elementary step MoF6(ads) + Si(ads) → MoF5(ads) + SiF(ads) on tetragonal MoSi2(110) (Mo/Si termination) | harmonic transition-state theory on r²SCAN+rVV10//rev-vdW-DF2 (remark: the same calculation in rev-vdW-DF2 missed its lab check on barriers; a lower path, on which other bonds change too, may exist; the barrier may be too low, as DFT didn't follow the whole path) | base-10 logarithm of the per-site forward rate constant in s⁻¹ at 200 °C and unit coverages: 3.5 | base-10 logarithm of the per-site forward rate constant in s⁻¹ at 300 °C and unit coverages: 5.2 | base-10 logarithm of the per-site forward rate constant in s⁻¹ at 400 °C and unit coverages: 6.4 | log10(k_rev/s⁻¹) at 300 °C, per site at unit coverages: -9.3
hydroxylated α-Al2O3(0001) surface with 15.3 bridging OH groups per nm², band of the bend of OH bonded to two Al (the 2nd highest in wavenumber of 3 such; one mode per cell) at the reacting site after the step O-H* + SiPh(OMe)3 → O-SiPh(OMe)2* + MeOH, 1.4 nm² surface cell | r²SCAN+rVV10 (remark: such values missed their lab check in r2SCAN+rVV10; the product may have lower forms) | harmonic wavenumber: 896 1/cm
WC in P-6m2, vanadium diffusion via vacancies, occupying the W lattice site, associated with a missing W atom | DFT (r2SCAN) | net atomic charge of V from Bader analysis, lowest-energy state: 1.50 e | V magnetic moment in the lowest-energy configuration: 0 μB | ΔV_rel (ground state): -4.3 Å³ | closest V-C contact in the lowest-energy structure: 2.15 Å
elementary step cyclo[C(CH2CH3)(SiH2)CHCHCHCH]* → C5H4Et* + SiH2* on the CoSi2(110) surface terminated by both cobalt and silicon | optB88-vdW//rev-vdW-DF2 (remark: the same calculation in rev-vdW-DF2 missed its lab check) | reaction barrier measured from the adsorbed reactant: 0.77 eV